DFT results

Compound; Functional; log₁₀(p/cm⁻³); Supersaturation Δμ [eV]
3C-SiC, doped with 10^16.5 cm⁻³ Al, grown at 1200 °C with anion share 0.9; HSE06 defect energies in mass action; 16.49; -0.892